Calculated properties

PET-OMAD-S (machine-learned potential) predicts that La$_{3}$S$_{4}$Y in Pm-3m, #221 has a formation energy of -2.06 eV atom⁻¹. MACE-MPA-0 (machine-learned potential) gives B2 MgAu in Pm-3m a formation energy of -0.61 eV atom⁻¹.